Simulation summary

one-shot HSE06 on r²SCAN+rVV10 orbitals and geometries gives a freestanding (111)-oriented ZrO2 thin film 6 cation layers thick, cut from the ferroelectric orthorhombic Pca2_1 phase (1×2 slab, polar c axis, OH⁻ and H⁺ adsorbed on the positive and negative faces respectively (2 each), 2 Y-for-Zr substitution and 1 O vacancy, counts per 92 Å² cell, dopants mid-slab) (remark: not checked against measurements) a dopant formation energy with bixbyite Y2O3 as source and monoclinic ZrO2 as sink of 0.487 eV per Y. r²SCAN+rVV10 gives a slab model of the antipolar orthorhombic Pbca HfO2 (001) surface (free-standing, 6 cation layers) (indexed with a = 10.0 Å, b = 5.2 Å, c = 5.0 Å, clean slab, 2 Hf replaced by Y in the middle layers, with 1 O vacancy, per 52 Å² cell) (remark: not checked against measurements; includes a rearrangement of a face) a dopant formation energy with bixbyite Y2O3 as source and monoclinic HfO2 as sink of 0.399 eV per Y and a magnitude of the dopant-induced change in the vacuum potential step across the slab of 1.18 eV.